Computed values

harmonic transition-state theory on optB88-vdW//rev-vdW-DF2 predicts that the reaction Rh(cyclo[C(CH2)CHCHCHCH])* → Rh* + cyclo[C(CH2)CHCHCHCH]* on Rh(211) (remark: the same calculation in rev-vdW-DF2 missed its lab check on barriers; an adsorbate's ring lies on the surface, and has nearly left its metal) has a base-10 logarithm of the forward reaction rate constant in s⁻¹ at 200 °C of 7.8, a base-10 logarithm of the forward reaction rate constant in s⁻¹ at 300 °C of 8.7 and a base-10 logarithm of the forward reaction rate constant in s⁻¹ at 400 °C of 9.3.

harmonic transition-state theory on optB88-vdW//rev-vdW-DF2 predicts that CHCH(CH)O* → CHCHO* + CH* on Ir(100) (remark: the same calculation in rev-vdW-DF2 missed its lab check on barriers) has a base-10 logarithm of the forward reaction rate constant in s⁻¹ at 200 °C of 8.4, a base-10 logarithm of the forward reaction rate constant in s⁻¹ at 300 °C of 9.3, a base-10 logarithm of the forward reaction rate constant in s⁻¹ at 400 °C of 10.0 and a log10 of the site-normalized backward rate constant in s⁻¹ at unit coverages, 300 °C of -2.1.

harmonic transition-state theory on r2SCAN+rVV10//rev-vdW-DF2 gives the reaction Ru(cymene)(tmm)* → Ru(cyclo[C(CH(CH3)2)CHCHC(CH2)CHCH])(tmm)* + H* on Ru(0001) precovered with 3.8 NH per nm² (1.59 nm² cell, cymene: p-cymene, tmm: trimethylenemethane) (remark: the same calculation in rev-vdW-DF2 missed its lab check on clean surfaces' barriers; may be too fast, as any rise to the separated fragments isn't counted) a base-10 logarithm of the forward reaction rate constant in s⁻¹ at 200 °C of 11.4, a base-10 logarithm of the forward reaction rate constant in s⁻¹ at 300 °C of 11.7 and a base-10 logarithm of the forward reaction rate constant in s⁻¹ at 400 °C of 11.9.

harmonic transition-state theory on rev-vdW-DF2 gives the reaction CH3* → CH2* + H* on Si-terminated NbSi2(10-12) precovered with 7.8 CH3 per nm² (supercell area of 1.53 nm²) (remark: this method missed its lab check on clean surfaces' barriers; the surface itself rearranges; the layer rearranges into a higher form than its reference, and a lower one may exist; may include a further rebuilding of the surface) a base-10 logarithm of the forward reaction rate constant in s⁻¹ at 200 °C of 7.5, a base-10 logarithm of the forward reaction rate constant in s⁻¹ at 300 °C of 8.4 and a base-10 logarithm of the forward reaction rate constant in s⁻¹ at 400 °C of 9.1.

harmonic transition-state theory on r2SCAN+rVV10//rev-vdW-DF2 gives the reaction CH3NH2* → CH3* + NH2* on Pt(111) (remark: the same calculation in rev-vdW-DF2 missed its lab check on barriers) a base-10 logarithm of the forward reaction rate constant in s⁻¹ at 200 °C of -10.3, a base-10 logarithm of the forward reaction rate constant in s⁻¹ at 300 °C of -6.3, a base-10 logarithm of the forward reaction rate constant in s⁻¹ at 400 °C of -3.4, a log10 of the site-normalized backward rate constant in s⁻¹ at unit coverages, 300 °C of -4.8 and a log10 of the fraction of gas-phase collisions with the surface that lead to reaction at 300 °C of -9.4.

harmonic transition-state theory on RPBE//rev-vdW-DF2 predicts that the dissociation of adsorbed H2O into adsorbed OH and H on Cl-precovered Mo(110) (8.9 Cl atoms per nm²) (supercell area of 1.12 nm²) (remark: the barrier may be too high, as the path starts above the reactants' lowest state; the layer rearranges into a higher form than its reference, and a lower one may exist) has a base-10 logarithm of the forward reaction rate constant in s⁻¹ at 200 °C of -6.1, a base-10 logarithm of the forward reaction rate constant in s⁻¹ at 300 °C of -3.4, a base-10 logarithm of the forward reaction rate constant in s⁻¹ at 400 °C of -1.4 and a log10 of the reactive sticking probability at 300 °C, assuming no blocking by the layer of -17.6.

harmonic transition-state theory on RPBE//rev-vdW-DF2 predicts that the reaction Ni(CH2CHCH2)(Cp)* → Ni(Cp)* + CH2CHCH2* on Ni/Si-terminated NiSi(010) (axes b < a < c) has a base-10 logarithm of the forward reaction rate constant in s⁻¹ at 200 °C of 12.3, a base-10 logarithm of the forward reaction rate constant in s⁻¹ at 300 °C of 12.3, a base-10 logarithm of the forward reaction rate constant in s⁻¹ at 400 °C of 12.4, a log10 of the site-normalized backward rate constant in s⁻¹ at unit coverages, 300 °C of -1.8 and a log10 of the fraction of gas-phase collisions with the surface that lead to reaction at 300 °C of -1.6.

harmonic transition-state theory on r2SCAN+rVV10//rev-vdW-DF2 gives the reaction SiCl4* → SiCl3* + Cl* on Si-terminated tetragonal MoSi2(112) precovered with 4.0 N(CH3)2 per nm² (1.24 nm² cell) (remark: the same calculation in rev-vdW-DF2 missed its lab check on clean surfaces' barriers; the barrier may be too low, as DFT didn't follow the whole path; may be too fast, as any rise to the separated fragments isn't counted) a base-10 logarithm of the forward reaction rate constant in s⁻¹ at 200 °C of 2.2, a base-10 logarithm of the forward reaction rate constant in s⁻¹ at 300 °C of 4.1, a base-10 logarithm of the forward reaction rate constant in s⁻¹ at 400 °C of 5.5 and a log10 of the reactive sticking probability at 300 °C, assuming no blocking by the layer of -8.4.

harmonic transition-state theory on RPBE//rev-vdW-DF2 gives the reaction Al(N(CH3)2)3* → Al(N(CH3)2)2* + N(CH3)2* on Al/Ni-terminated NiAl(110) precovered with 3.0 (Cp) per nm² (supercell area of 1.64 nm²) (remark: the layer rearranges into a higher form than its reference, and a lower one may exist; may be too fast, as any rise to the separated fragments isn't counted; the reactant is unbound in this method, so this means little) a base-10 logarithm of the forward reaction rate constant in s⁻¹ at 200 °C of -10.2, a base-10 logarithm of the forward reaction rate constant in s⁻¹ at 300 °C of -6.7 and a base-10 logarithm of the forward reaction rate constant in s⁻¹ at 400 °C of -4.3.

harmonic transition-state theory on RPBE//rev-vdW-DF2 predicts that the reaction cyclo[CH2CH2CHCHCH]* → CpH* + H* on Al/Cu-terminated θ-CuAl2(101) has a base-10 logarithm of the forward reaction rate constant in s⁻¹ at 200 °C of 6.4, a base-10 logarithm of the forward reaction rate constant in s⁻¹ at 300 °C of 7.6, a base-10 logarithm of the forward reaction rate constant in s⁻¹ at 400 °C of 8.6 and a log10 of the site-normalized backward rate constant in s⁻¹ at unit coverages, 300 °C of 11.5.

harmonic transition-state theory on RPBE//rev-vdW-DF2 gives the surface reaction Al(CH3)2* + Ti(CH3)Cl3* ⟶ Al(CH3)2Cl* + Ti(CH3)Cl2* on the Al-terminated Al3Ti(110) slab (remark: further bonds break past the saddle) a common logarithm of the rate constant of the forward reaction in s⁻¹ per site, at 200 °C and unit coverages of 6.2, a common logarithm of the rate constant of the forward reaction in s⁻¹ per site, at 300 °C and unit coverages of 7.2 and a common logarithm of the rate constant of the forward reaction in s⁻¹ per site, at 400 °C and unit coverages of 7.9.

harmonic transition-state theory on optB88-vdW//rev-vdW-DF2 predicts that the reaction Ni(tmeda)Cl2* + H* → Ni(tmeda)Cl* + HCl* on Al-terminated Ni2Al3(10-11) (tmeda: tetramethylethylenediamine) (remark: the same calculation in rev-vdW-DF2 missed its lab check on barriers; the path may rise further; only an estimate, as no saddle converged) has a common logarithm of the rate constant of the forward reaction in s⁻¹ per site, at 200 °C and unit coverages of -18.0, a common logarithm of the rate constant of the forward reaction in s⁻¹ per site, at 300 °C and unit coverages of -12.3, a common logarithm of the rate constant of the forward reaction in s⁻¹ per site, at 400 °C and unit coverages of -8.2 and a log10 of the site-normalized backward rate constant in s⁻¹ at unit coverages, 300 °C of 1.6.